{"formula": "CH3NCH* on Si-terminated Mo5Si3(110)", "xc": "optB88-vdW//rev-vdW-DF2", "remark": "the same calculation in rev-vdW-DF2 missed its lab check", "formation energy (gas-phase references: CH4, NH3, H2) [eV]": 1.45}
{"formula": "self-trapped holes (a peroxide at charge +2) in amorphous In-Ga-Zn oxide (In:Ga:Zn = 5:1:6)", "case": "on atoms within a few Å of an O site at the top of the valence band, originally bonded to Zn at 1.89 Å, Zn at 1.93 Å, Zn at 1.95 Å, Zn at 2.04 Å, Fermi level at the conduction band minimum, against the perfect film", "xc": "DD-PBE0", "remark": "a learned potential made the glass; not checked against measurements, and a related check on crystals missed; one site in one model", "formation energy in charge state +2 [eV]": 3.53}
{"formula": "O_i in a-Ga2O3", "case": "site hosting a peroxo group at defect charge 0, each O bound to two Ga (1.88, 2.15 Å for one and 1.98, 2.08 Å for the other), Fermi level at the bottom of the conduction band, with respect to 1/2 O2", "xc": "HISS", "remark": "a learned potential made the glass; not checked against measurements, and a related check on crystals missed; one site in one model", "formation energy in charge state 0 [eV]": 0.90, "formation energy in charge state -2 [eV]": -3.72}
{"formula": "CH2OH adsorbed on Mo/N-terminated β-Mo2N(001)", "xc": "rev-vdW-DF2", "remark": "this method missed its lab check; the program warned about an electronic state", "formation energy (gas-phase references: CH4, H2O, H2) [eV]": 0.48}
{"formula": "Ir(cyclo[CCHCHCHCH])(CH2CHCHCH2) adsorbed on Ir(111)", "xc": "r²SCAN+rVV10//rev-vdW-DF2", "remark": "the same calculation in rev-vdW-DF2 missed its lab check", "formation energy referenced to solid Ir and gas-phase CH4 and H2 [eV]": 8.36}
{"formula": "substitutional fluorine impurity (F_O) in an amorphous oxide of In and Zn in the atomic ratio 2:1", "case": "O site originally coordinated by three In (2.11, 2.14, 2.16 Å) and one Zn (2.39 Å), E_F at the CBM, referenced to ½F2 and ½O2", "xc": "DFT (r2SCAN)", "remark": "a learned potential made the glass; not checked against measurements; one site in one model; in a larger cell the conduction band may take its electrons; includes a lasting rearrangement of the glass", "formation energy in charge state -1 [eV]": 0.15}
{"formula": "interstitial O2 in a-InGaZnO with In:Ga:Zn = 1:2:1", "case": "site beside a cavity, triplet O2 when q = 0, no metal–O bond at either end, n-type limit with E_F at the CBM, vs. O2 gas", "xc": "hybrid DFT (HSE06)", "remark": "a learned potential made the glass; not checked against measurements, and a related check on crystals missed; without dispersion; one site in one model", "formation energy in charge state 0 [eV]": 0.56, "formation energy in charge state -1 [eV]": -0.01, "formation energy in charge state -2 [eV]": -0.22}
{"formula": "CCCC adsorbate on Rh(211)", "xc": "optB88-vdW//rev-vdW-DF2", "remark": "the same calculation in rev-vdW-DF2 missed its lab check", "energy of formation from CH4(g) and H2(g) [eV]": 5.89}
{"formula": "CH2C(C)O adsorbed on Mo(110)", "xc": "RPBE//rev-vdW-DF2", "remark": "the same calculation in rev-vdW-DF2 missed its lab check", "formation energy (gas-phase references: CH4, H2O, H2) [eV]": 3.50}
{"formula": "BH adsorbate on W(110)", "xc": "RPBE//rev-vdW-DF2", "remark": "the same calculation in rev-vdW-DF2 missed its lab check", "energy of formation from BH3(g) and H2(g) [eV]": -1.70}
{"formula": "CC(O)CHCO adsorbate on Ru(10-11)", "xc": "r²SCAN+rVV10//rev-vdW-DF2", "remark": "the same calculation in rev-vdW-DF2 missed its lab check", "formation energy (gas-phase references: CH4, H2O, H2) [eV]": 4.37}
{"formula": "SiBr3 on tetragonal WSi2(112) with Si termination", "xc": "RPBE//rev-vdW-DF2", "remark": "the same calculation in rev-vdW-DF2 missed its lab check", "formation energy (gas-phase references: HBr, SiH4, H2) [eV]": -2.62}
{"formula": "Al(CH3CH(CH2)CH3)Cp adsorbed on Al-terminated Al3Ti(110)", "xc": "RPBE//rev-vdW-DF2", "remark": "the same calculation in rev-vdW-DF2 missed its lab check; some starts fell apart, so it may be short-lived", "formation energy referenced to solid Al and gas-phase CH4 and H2 [eV]": 9.52}
{"formula": "interstitial chlorine in amorphous InGaZnO4 quenched at 3 K/ps", "case": "site that at charge -1 holds Cl as chloride bridging one Ga cation at 2.56 Å and two Zn cations at 2.78 and 2.79 Å, Fermi energy at the conduction band bottom, half of one Cl2 molecule as reference", "xc": "hybrid DFT (HSE06)", "remark": "a learned potential made the glass; not checked against measurements; one site in one model", "formation energy in charge state -1 [eV]": -0.63}
{"formula": "CH3C(CH2)CH2 adsorbed on Al-terminated RuAl(100) precovered with 1.9 tmm per nm²", "case": "1.07 nm² cell, tmm: trimethylenemethane", "xc": "r²SCAN+rVV10//rev-vdW-DF2", "remark": "the same calculation in rev-vdW-DF2 missed its lab check on clean surfaces", "energy of formation from CH4(g) and H2(g) [eV]": 2.87, "adsorption energy penalty vs. the clean surface (positive = weaker binding) [eV]": -0.02}
{"formula": "Ti(CH3CH(CH2)O) adsorbed on Si/Ti-terminated C54-TiSi2(131) (axes a < b < c)", "xc": "rev-vdW-DF2", "remark": "this method missed its lab check", "formation energy referenced to solid Ti and gas-phase CH4, H2O and H2 [eV]": 0.44}